4H-carborundum, complex of magnesium incorporated on the silicon sublattice and titanium incorporated on the silicon sublattice, 4H structure, charge state 0, defect point group C1
functional: PBEsol at r2SCAN's lattice
remark: the ground state's spin is unsure
average distance between the defect Mg atom and 4 neighboring C atoms: 2.101 Å